{"compound": "tetragonal CaPd2SiP", "space_group": "I4mm", "method": "LAK", "near-Fermi-level density of states (DOS, window half-width ≈ 0.2 eV) [states/eV per atom]": 0.406}
{"compound": "V2Ir", "space_group": "Fd-3m", "method": "DFT (r2SCAN)", "near-Fermi-level density of states (DOS, window half-width ≈ 0.2 eV) [states/eV per atom]": 0.486}
{"compound": "monoclinic PbHgSSe", "space_group": "P2/m", "method": "hybrid DFT (HSE06)", "near-Fermi-level density of states (DOS, window half-width ≈ 0.2 eV) [states/eV per atom]": 0.152}
{"compound": "cubic V3Pt", "space_group": "Pm-3m", "method": "DFT (LDA)", "near-Fermi-level density of states (DOS, window half-width ≈ 0.2 eV) [states/eV per atom]": 1.480, "Fermi velocity averaged over the Fermi surface [10⁵ m/s]": 2.925}